Computed values

[r²SCAN, from the optical spectrum] Ca₄Ge₄In₃ in #12: Drude plasma frequency = 2.76 eV
[DFT-HSE06] Hg₂INaO₂ in #180: computed bandgap energy = 2.55 eV
[r²SCAN+rVV10] GaInNa₂S₄ in #82: ρ_calc = 3.10 g/cm³, cohesive energy (E_coh) = 3.62 eV/atom
[r²SCAN+U] CrFLi₃O₃ in #10: ρ_calc = 3.62 g/cm³, E_compound − E_competing phases = 52 meV atom⁻¹
[DFT-r2SCAN] CdLi₂Se₂ in #160: ρ_calc = 4.14 g/cm³, E_compound − E_competing phases = 22 meV atom⁻¹, cohesive energy (E_coh) = 3.00 eV/atom
[DFT-r2SCAN] Ta3S in P4/nmm: total magnetic moment per atom = 0.00 μB per atom
[DFT-r2SCAN] La2Y2OsBr4 in C2/c: total magnetic moment per atom = 0.00 μB per atom
[DFT-PBEsol] SeSnTh in #139: phonon contribution to the resistivity at T = 300 K along the best-conducting axis = 8.44 μΩ·cm, ratio of the resistivity along the least conductive direction to that along the most conductive = 16.62, Ziman resistivity ρe-ph at T = 77 K = 2.21 μΩ·cm, relative temperature coefficient of the electron-phonon resistivity, d(ln ρ)/dT, at 300 K = 0.35 % per K, electron mean free time in the Drude model at 300 K = 20.3 fs, unscreened plasma energy ħω_p calculated with the PBEsol functional = 4.43 eV